[DFT (PBEsol)] rhombohedral Ti5Mo2C7 (titanium molybdenum carbide) (R-3m), silicon-for-carbon substitution (site 4 of 4), with 14.3% silicon: mean density of states in a window of roughly ±0.4 eV centred on EF = 0.415 states/eV per atom
[r2SCAN+D3(BJ)-ATM] Ta3WTi2C6 (P-1): mean density of states in a window of roughly ±0.4 eV centred on EF = 0.324 states/eV per atom